Simulation summary

Task: estimate the scalar-relativistic CCSD(T) result for an isolated pair of neutral Mn and Pt atoms (lowest electronic state found, head-on collision, by centre-of-mass energy) (remark: not checked against measurements; lacks spin-orbit coupling, which matters here; less sure, as one determinant describes the pair poorly).
Answer: distance of closest approach (at 1 eV) 1.788 Å and distance of closest approach (at 3 eV) 1.707 Å

Task: estimate the ωB97X-D3(BJ) result for gaseous CoH(CO)4⁻ (doublet, rearranged, anion of: tetracarbonylhydridocobalt).
Answer: zero-point energy 1.085 eV

Task: estimate the HSE06 hybrid DFT result for interstitial O in amorphous InGaZnO4 (cooling rate of 3 × 10¹² K/s) (local structure when q = 0: peroxide unit, one O bound to Ga/Ga at 1.93/1.94 Å, the other to In/Zn at 2.25/2.38 Å) (remark: a learned potential made the glass; not checked against measurements, and a related check on crystals missed; one site in one model).
Answer: transition level above valence band (0/-2) 1.75 eV

Task: estimate the r2SCAN+rVV10 result for a free-standing (110) film of 8 cation layers cut from monoclinic (P21/c) HfO2 (at -1.5% biaxial strain, bare) (remark: not checked against measurements; the k-mesh can miss a band edge).
Answer: electron affinity (from the bulk band edge, mean of both faces) 1.58 eV

Task: estimate the transition-state theory on ωB97M-V//r2SCAN+rVV10 result for the reaction Ru(tmm)(CO)3 → Ru(tmm)(CO)2* + CO (Ru(tmm)(CO)3 = tricarbonyl(trimethylenemethane)ruthenium) at a full inhibitor layer of CF3COOH (bound by CF3COOH + OH* → C2O2F3* + H2O; 3.4 per nm²), less one molecule per cell, on a-SiO2 with an OH site density of 4.1 sites/nm² (cell footprint 1.45 nm², gas pressure set to 10 Pa) (remark: not checked against measurements; an unconfirmed saddle; one patch of a glass that a learned potential made; the slab has a lower form; with estimated vibrations).
Answer: log10 of the net rate per site in s⁻¹, ignoring competing reactions (150 °C) -15.1, log10 of the net rate per site in s⁻¹, ignoring competing reactions (250 °C) -12.5 and log10 of the net rate per site in s⁻¹, ignoring competing reactions (350 °C) -10.8

Task: estimate the LAK on r2SCAN geometries result for an O atom (bonded to 1 Ga and 2 Zn; to 2 Ga and 2 Zn without the defect; 2.43 Å from the defect) at interstitial H (charge -1; as a hydroxyl; nearest metals Zn at 2.4 Å, Zn at 2.4 Å, In at 2.6 Å, In at 2.7 Å and In at 2.9 Å) in amorphous In-Ga-Zn oxide (In:Ga:Zn = 3:1:2) (remark: such values missed their lab check; a learned potential made the glass; the structure isn't a minimum in HSE06; it may ionize in a larger cell; metals trap two of the electrons, and in HSE06 such forms are almost never as stable as charge +1; includes a lasting rearrangement of the glass; the sign means little, as η is near 1).
Answer: quadrupole coupling C_Q of ¹⁷O -3.30 MHz

Task: estimate the ωB97X-D3(BJ) result for gaseous MoO(NHSi(OSiH3)3)F3.
Answer: dipole moment 3.68 D

Q: What does B2GP-PLYP-D3(BJ)//ωB97X-D3(BJ) give for the gas-phase dissociative electron attachment e⁻ + PtCp(OH) → PtCp⁻ + OH (remark: not checked against measurements)?
A: The thermochemical threshold energy at 0 K is 2.28 eV.

Q: What does HSE06//r2SCAN+rVV10 give for rearranged clean β-Ga2O3(010) following O → 2 F substitution at 10.2 sites/nm² (1.37 nm² supercell) (remark: a rebuilt layer, which a real surface needn't reach)?
A: The highest occupied level of the slab's upper half (relative to vacuum) is -10.13 eV and the lowest unoccupied level of the slab's upper half (relative to vacuum) is -4.49 eV.

Q: What does HISS give for C_O close to the interface of the a-SiO2/a-InGaZnO4 heterostructure, model no. 2 (d_int = 4.0 Å (in a-InGaZnO4, from interface #1)) (remark: one site in one model; one charge is only metastable; includes a wider rearrangement of the stack; an unsure charge correction; the same calculation in HSE06 missed its lab check)?
A: The transition level above valence band of amorphous InGaZnO4 (+4/+3) is 5.07 eV.

Task: estimate the r2SCAN-D4//ωB97X-D3(BJ) result for the gas-phase dissociative ionization e⁻ + Ni(O)H → NiH⁺ + O + 2 e⁻ (remark: not checked against measurements; a ground state's spin is unsure).
Answer: thermochemical threshold energy at 0 K 12.07 eV

Task: estimate the PBEsol ΔSCF on r2SCAN geometries result for a Ti atom (bonded to 1 O at 2.02 Å and 5 N at 2.03 to 2.22 Å; bonded to the added O; in the electrode's outer plane against the amorphous HfO2) at interstitial O (2.0 Å into the amorphous HfO2 from the electrode's outer plane) in a stack of pair of (001) TiN electrodes separated by amorphous HfO2 and amorphous SiO2 (stack enriched in O by 1.7 atoms/nm²) (remark: atoms' shifts narrowly missed their lab check; one small model of the interface; includes a wider rearrangement of the stack; atoms move off their sites).
Answer: core-level Ti 2p3/2 binding energy (from the Fermi level, calibrated to one measured line) 456.00 eV, core-level Ti 2p binding-energy shift (relative to the mean line inside the electrode without the defect) 0.42 eV, initial-state part of the Ti 2p shift (relative to the mean line inside the electrode without the defect) 0.46 eV and final-state (screening) part of the Ti 2p shift (relative to the mean line inside the electrode without the defect) -0.04 eV

Q: What does HSE06 hybrid DFT give for substitutional Cl on the O site in amorphous Ga-Zn-O (Ga:Zn = 1:1) (site: O, original coordination: 2 Ga (1.83, 1.88 Å) + 1 Zn (1.99 Å), Fermi level: CBM, reference states: ½Cl2 and ½O2) (remark: a learned potential made the glass; not checked against measurements; one site in one model)?
A: The formation energy (charge -1) is 2.79 eV.

Q: What does r2SCAN+rVV10 on r2SCAN geometries give for the recoil ejection of SiCl3 from the surface of initially bare Si(100), with buckled dimers (p(2×2)), then modified (added Cl: 10.2 per nm²) (kick along the outward normal to the group SiCl3 as a whole, which has 1 Si-Si bond to the surface and whose Si lies 1.03 Å below the highest atom, 1.18 nm² cell at 0 K) (remark: the same calculation in r2SCAN missed its lab check on differences between elements' cohesive energies)?
A: The frozen-atom removal energy (to take neutral SiCl3 far away with every atom frozen) is 2.94 eV.

Q: What does harmonic transition-state theory on rev-vdW-DF2 give for the reaction AlH2(N(CH3)3)* → AlH(N(CH3)3)* + H* on Al-terminated γ-TiAl(110) (remark: this method missed its lab check on barriers)?
A: The log10 of the forward rate constant in s⁻¹ (200 °C) is 11.4, the log10 of the forward rate constant in s⁻¹ (300 °C) is 11.7, the log10 of the forward rate constant in s⁻¹ (400 °C) is 11.9 and the log10 of the backward rate constant in s⁻¹ (300 °C, per site at unit coverages) is 9.2.

Q: What does DFT-LDA give for Ca-alloyed SrTiO3 perovskite with 4 Ca on the Sr sublattice per 8 formula units (one quasi-random cell, (001) film at +1% biaxial strain, space group Pm) (remark: not checked against measurements; for one orientation of the dopants)?
A: The mean in-plane stress (positive if tensile) is 2.0 GPa.

Q: What does DFT (PBEsol) give for monoclinic (P21/c) Hf0.5Zr0.5O2 with Ba on 6.25% of the cation sites and compensating vacancies on 3.12% of the O sites (stress-free, one quasi-random Hf15Zr15Ba2O62 cell)?
A: The mean static permittivity (at fixed strain) is 20.0, the lowest principal static permittivity (at fixed strain) is 16.6, the middle principal static permittivity (at fixed strain) is 21.6 and the highest principal static permittivity (at fixed strain) is 21.8.

Q: What does r2SCAN meta-GGA give for a H interstitial defect (H_{i}) in Mo (#229) (supercell size: 108 sites)?
A: The highest principal value of the elastic dipole tensor is 5.4 eV.

Q: What does r2SCAN meta-GGA give for an O atom (bonded to 4 In; 2.61 Å from the defect) at an O vacancy holding one H (charge -1; as H on metal; the missing O was bonded to 3 In and 1 Ga; nearest metals In at 1.8 Å, In at 2.4 Å, Ga at 2.6 Å, In at 3.5 Å and In at 3.6 Å) in amorphous In-Ga-Zn oxide (In:Ga:Zn = 2:1:1) (remark: such values missed their lab check; a learned potential made the glass; it may ionize in a larger cell; metals trap two of the electrons, and in HSE06 such forms are almost never as stable as charge +1; includes a lasting rearrangement of the glass)?
A: The quadrupole coupling C_Q of ¹⁷O is 2.80 MHz and the field-gradient asymmetry η is 0.13.

Q: What does ωB97M-V//r2SCAN+rVV10 give for the reaction [CHO2]* + MoO2Cl2 → Cl* + [CHO2]MoO2Cl at a full inhibitor layer of HCOOH (bound by HCOOH + NH2* → CHO2* + NH3; 4.3 per nm²), less one molecule per cell, on a-Si3N4 with 4.3 NH2/nm² and 4.3 NH/nm² (surface cell area 1.16 nm²) (remark: not checked against measurements; its edge-sharing tetrahedra may be unusually reactive; one patch of a glass that a learned potential made; the slab has a lower form)?
A: The reaction energy (from the separated reactants to the adsorbed products) is -0.13 eV.

Task: estimate the r2SCAN+rVV10 result for the (10-10) 180° domain wall in wurtzite LiI (zigzag polarity-inversion boundary (IDB*), +3% strain along both axes perpendicular to the polar axis) (remark: this method missed its lab check).
Answer: expansion across the wall 6 pm

Q: What does DFT-LDA give for rutile-phase TiO2 ((001) film strained to 25% of the lattice mismatch with SnO2, space group P42/mnm, ideal rutile axes with a ≤ b) (remark: the same calculation in r2SCAN+rVV10 missed its lab check; r2SCAN+rVV10 missed a lab check of how strain shifts anatase's soft mode; undoped rutile TiO2 comes out much too soft)?
A: The soft-mode frequency along a is 106 cm-1, the soft-mode frequency along b is 106 cm-1, the soft-mode frequency along c is 101 cm-1, the soft-mode share of the ionic permittivity along a is 0.99, the soft-mode share of the ionic permittivity along b is 0.99 and the soft-mode share of the ionic permittivity along c is 1.

Task: estimate the HSE06 hybrid DFT result for Nb substituting for Si (Nb_{Si}) in zinc-blende SiGe (#216) (chemically ordered alloy, total spin moment of 1 μ_B in the 0 charge state and 2 μ_B in the -1 charge state) (remark: such energies were too low in their lab check).
Answer: vertical emission energy if radiative (electron capture at charge 0) 0.61 eV, vertical photoionization energy (electron release from charge -1) 0.67 eV, vertical emission energy if radiative (hole capture at charge -1) 0.42 eV and vertical photoionization energy (hole release from charge 0) 0.48 eV

Q: What does rev-vdW-DF2 give for B2(a) → 2 B(a) on MoSi2(112) (tetragonal, Si termination) (remark: this method missed its lab check; the surface itself rearranges; the barrier may be far too high, as the path may not begin at the reactant's lowest pose; only an estimate, as no saddle converged)?
A: The activation barrier from the adsorbed reactant is 0.98 eV.

Task: estimate the LC-ωPBE-D3(BJ)/SMD//B3LYP-D4 result for the cleavage of the B–O bond in the borosilicate glass model cluster B(OH)F-OSi(OH)3 by aqueous H3PO4 (3 additional explicit H₂O, etchant at 1 mol L⁻¹, associative reaction path) (remark: this method missed its lab check; the change with temperature is unreliable).
Answer: log10 of the Eyring rate per bond in s⁻¹ (80 °C, 1 mol/L of etchant) 4.3 and log10 of the Eyring rate per bond in s⁻¹ (160 °C, 1 mol/L of etchant) 3.7

Q: What does DD-RSH-CAM give for W substituting for Al (W_{Al}) in corundum (Al2O3) (remark: this charge state isn't settled)?
A: The distance from the W atom to its nearest neighbour, O (charge +3) is 1.81 Å, the displacement of the W atom from the lattice site (charge +3) is 0.01 Å, the distance from the W atom to its nearest neighbour, O (charge +2) is 1.83 Å, the displacement of the W atom from the lattice site (charge +2) is 0.04 Å, the distance from the W atom to its nearest neighbour, O (charge +1) is 1.96 Å and the displacement of the W atom from the lattice site (charge +1) is 0.01 Å.

Task: estimate the rev-vdW-DF2//r2SCAN+rVV10 result for the reaction [C2H5O]* + MoCl5 → Cl* + [C2H5O]MoCl4 at a full inhibitor layer of ethanol (bound by EtOH → C2H5O* + ½ H2; 6.7 per nm²) on bare W(110) slab (surface cell area 1.48 nm²) (remark: not checked against measurements; a lower path may exist; from a constrained structure, not a true saddle; the adsorbed precursor is ionized, so this holds only at about one per cell).
Answer: activation barrier (from the adsorbed state) 1.75 eV

Q: What does ωB97M-V/C-PCM//B3LYP-D4 give for the aqueous cleavage of the Si-Si bond of SiH(SiH3)2-SiH3 (a cluster model of silicon) by HCl (3 further explicit waters, etchant at 1 mol/L, its parts already together, direct path with no adduct) (remark: this method missed its lab check)?
A: The Gibbs energy barrier at 25 °C (largest rise from the reactants or any minimum reached first) is 147.6 kJ/mol and the log10 of the Eyring rate per bond in s⁻¹ (25 °C, 1 mol/L of preassociated etchant) is -13.1.

Task: estimate the transition-state theory on optB88-vdW//r2SCAN+rVV10 result for the reaction RuO4 → RuO3* + O* at a full inhibitor layer of butanethiol (bound by BuSH → C4H9S* + ½ H2; 5.6 per nm²), less one molecule per cell, on bare TiN(100) (1.78 nm² cell, gas at 10 Pa) (remark: not checked against measurements; from a constrained structure, not a true saddle; its electronic state is in doubt; the inhibitors move aside, over an unknown barrier; the reference layer relaxed to a lower form; the top may be a constrained point on the way into the layer; with estimated vibrations).
Answer: log10 of the reverse rate constant in s⁻¹ (250 °C) -28.1 and log10 of the reaction probability per collision (250 °C) -1.3

Task: estimate the r2SCAN meta-GGA result for Ba substituting for Ga (Ba_{Ga}) in hexagonal GaN (remark: this charge state isn't settled).
Answer: Bader charge of the Ba atom (defect charge +1) 1.40 e

Task: estimate the LAK on r2SCAN geometries result for an O atom (bonded to 1 In, 1 Ga and 1 Zn; 3.36 Å from the defect) at an O vacancy (charge 0; the missing O was bonded to 1 In and 2 Ga; nearest metals In at 1.1 Å, Ga at 1.5 Å, Ga at 3.2 Å, Ga at 3.3 Å and Ga at 3.4 Å) in amorphous In-Ga-Zn oxide (In:Ga:Zn = 1:4:1) (remark: such values missed their lab check; a learned potential made the glass; includes a lasting rearrangement of the glass).
Answer: quadrupole coupling C_Q of ¹⁷O 3.63 MHz

Q: What does HSE06 hybrid DFT give for substitutional N on the O site in amorphous Ga-Zn-O (Ga:Zn = 5:1) (at an O site with original Ga–O bond lengths of 1.82, 1.84 and 1.95 Å) (remark: a learned potential made the glass; not checked against measurements, and a related check on crystals missed; a single hole may be bound too weakly; one site in one model; may include the glass's own relaxation; includes a lasting rearrangement of the glass)?
A: The effective correlation energy U is -0.83 eV.